Computed values

MgLi2SiTe4 (I-42m); DFT-PBEsol; average electron effective mass: 0.34 m0